{"compound": "monoclinic HfO2", "space_group": "P21/c", "system": "Mn on Hf's site, net spin 4 μB at charge -1 and 5 μB at charge -2", "method": "HSE06", "(−2/−1) CTL above the VBM [eV]": 2.86, "(−2/−1) CTL below the CBM [eV]": 2.86}